Computed values

Crystal; Case; Theory; Remark; Result
InP (F-43m) with Ge on 6.25% of the In sites (1.2×10²¹ cm⁻³); periodic array of neutral dopants, at the undoped r2SCAN+rVV10 lattice, no spin-orbit coupling; TASK on r2SCAN geometries; "not checked against measurements; its carriers are neither clearly free nor bound"; "total magnetization per dopant atom 0.82 μB; local magnetic moment of Ge 0.17 μB; local magnetic moment on the neighbors of Ge 0.26 μB"
aqueous acid–base equilibrium [AuCl(H2O)] ⇌ H⁺ + [AuCl(OH)]⁻; -; ωB97M-V/SMD//B3LYP-D4 with 12 explicit outer waters plus a DLPNO-CCSD(T) correction found without them; "the same calculation in ωB97M-V/SMD missed its lab check; the method's mean absolute error on like measurements is 1.9 log units"; acid ionization constant (pK_a) at 25 °C 6.7
isolated neutral Mg–Kr atom pair; lowest electronic state found, unrestricted calculation; scalar-relativistic r2SCAN; spin-contaminated, so the true ground state's may differ; "excess of α over β electrons at an interatomic distance of 0.3 Å 0.00; excess of α over β electrons at an interatomic distance of 0.35 Å 0.00; excess of α over β electrons at an interatomic distance of 0.4 Å 0.00; excess of α over β electrons at an interatomic distance of 0.45 Å 0.00; excess of α over β electrons at an interatomic distance of 0.5 Å 0.00; excess of α over β electrons at an interatomic distance of 0.6 Å 0.00"
amorphous HfO2 surface with 6.7 F atoms per nm²; butanethiol adsorbed, lateral cell area 1.19 nm², under 10 Pa of gas; transition-state theory on optB88-vdW//r2SCAN+rVV10; "not checked against measurements; includes a rearrangement of the surface; one patch of a glass that a learned potential made; the slab has a lower form"; common logarithm of the fraction of sites occupied by the intact molecule at equilibrium at 250 °C, disregarding reactions -1.4
gas-phase reaction TiCl3(NHiPr) → TiCl3(NH2) + propene; -; CCSD(T)//PBE0-D3(BJ); not checked against measurements; ΔrH(298 K) 90.5 kJ mol⁻¹
substitutional gallium impurity on a host site 4.0 Å below the stepped (321) face of molybdenum; -; BEEF-vdW on rescaled rev-vdW-DF2 geometries; the same calculation in rev-vdW-DF2 missed its lab check on pure metals; ΔE_sub (Ga from GaH3(g) − 3/2 H2(g), Mo to Mo(s)) -1.38 eV
Pca2_1 Hf0.5Zr0.5O2 (011) slab in vacuum (8 cation layers); 1 × (H⁺ attached to the negative side, Cl⁻ to the positive side) per 37 Å² cell, Hf and Zr occupying alternate planes, polar along c; HSE06 on r2SCAN+rVV10 geometries; "this method missed its lab check; sensitive to the arrangement of H; the k-mesh can miss a band edge"; "ionization energy from the bulk VBM at the positive polar surface 9.62 eV; E_vac − E_VBM(bulk) at the negative polar surface 6.79 eV"
HfO2 in the antipolar Pbca phase with Sn substituting on 3.12% of cation sites and uncompensated V_O on 1.56% of O sites; σ = 0, single SQS configuration, Hf31SnO63; DFT (LDA); not checked against measurements; ΔE relative to the polar Pca2_1 phase -13.7 meV per formula unit